We ran TASK on an N vacancy near the interface of amorphous Al2O3 on amorphous Si3N4 (3.1 Å into the amorphous Si3N4 from interface 2, at a site bonded to 3 Si) (remark: one site in one model; not converged with the cell's size; the same calculation in HSE06 missed its lab check) and found that its transition level above valence band of amorphous Si3N4 (+1/-1) is 2.44 eV.
When near-interfacial nitrogen vacancy in the Si3N4/Si(111) system (3.2 Å into the amorphous Si3N4 from interface 1, at a site bonded to 3 Si) is calculated with HSE06 (remark: one site in one model; this method missed its lab check), the transition level above valence band of amorphous Si3N4 (0/-1) is 2.38 eV and the transition level below conduction band of amorphous Si3N4 (0/-1) is 2.07 eV.
We ran r²SCAN on P_Si near the SiO2/Si3N4 interface (0.9 Å into the amorphous SiO2 from interface 2, at a site bonded to 1 N + 3 O) (remark: one site in one model; a metastable level in HSE06; the same calculation in HSE06 missed its lab check) and found that its transition level above valence band of amorphous Si3N4 (+1/0) is 1.83 eV and its transition level above valence band of amorphous Si3N4 (0/-1) is 1.68 eV.